DFT results

r2SCAN meta-GGA predicts that Al1 La1 Pd2 Zn1 (I-4m2, No. 119) has a bulk modulus of 99 GPa.

r2SCAN meta-GGA gives the 193Ir Mössbauer spectrum of Al3 Au1 Hf3 Ir2 (P-62m, No. 189) an isomer shift against Ir metal (Ir) of 1.42 mm/s.

r2SCAN meta-GGA gives Ca1 Ge1 Ni1 Si2 (I4mm, No. 107) a states at the Fermi level of 0.27 per eV per atom.

r2SCAN meta-GGA gives Ge3 Pd1 Sr2 Zn4 (P-4m2, No. 115) a colour CIELAB (L*) of 77, a colour CIELAB (a*) of 1, a colour CIELAB (b*) of -5 and a colour CIELAB (C*) of 5.

r2SCAN meta-GGA gives CaReO<sub>4</sub>Cl·2H<sub>2</sub>O (Cmcm, No. 63) a bulk over shear modulus of 2.05, a longitudinal sound speed of 4.19 km/s, a transverse sound speed of 2.28 km/s, a mean sound speed of 2.54 km/s, a Debye temperature of 323 K and a minimum lattice thermal conductivity of 0.89 W/(m K).

r2SCAN meta-GGA gives Ca1 Cu2 La1 Si2 (P-3m1, No. 164) an interband ε2 (0.5 eV) of 35, an interband ε2 (0.75 eV) of 40, an interband ε2 (1 eV) of 31, an interband ε2 (1.25 eV) of 21, an interband ε2 (1.5 eV) of 18 and an interband ε2 (2 eV) of 11.

r²SCAN+rVV10 gives La3 O1 Sn1 (Imm2, No. 44) a plasma frequency of 2.71 eV, a rms Fermi velocity of 3.08 ×10⁵ m/s, a resistivity times mean free path of 22.5 ×10⁻¹⁶ Ω m², a lowest plasma frequency of 2.38 eV, a highest plasma frequency of 3.08 eV and a resistivity times mean free path along best axis of 17.0 ×10⁻¹⁶ Ω m².

r²SCAN+U gives Cu1 Na2 O6 Pt2 (C2/m, No. 12) a magnetic moment of 0.00 μB/atom.

r2SCAN meta-GGA predicts that As1 Pd4 Si1 (Pnma, No. 62) has a plasma frequency of 3.37 eV, a rms Fermi velocity of 4.26 ×10⁵ m/s, a resistivity times mean free path of 21.1 ×10⁻¹⁶ Ω m², a lowest plasma frequency of 3.01 eV, a highest plasma frequency of 3.56 eV and a resistivity times mean free path along best axis of 18.6 ×10⁻¹⁶ Ω m².

r2SCAN meta-GGA gives Hf8Pd3Ag (P4/mmm) an electrons per atom (filled shells, Hf 5d) of 3.0, a band centre from the Fermi level (filled shells, Hf 5d) of -1.83 eV, an electrons per atom (filled shells, Pd 4d) of 9.2, a band centre from the Fermi level (filled shells, Pd 4d) of -3.94 eV, an electrons per atom (filled shells, Ag 4d) of 9.7 and a band centre from the Fermi level (filled shells, Ag 4d) of -5.43 eV.

r²SCAN+U predicts that Ac2 Fe1 O6 Zn1 (C2/m, No. 12) has a magnetisation of 0.37 T and a spin polarisation at Fermi level of 100 %.

r2SCAN meta-GGA predicts that B8 Ca1 H4 O15 (P2<sub>1</sub>, No. 4) has an elastic constant (C46) of -13.7 GPa.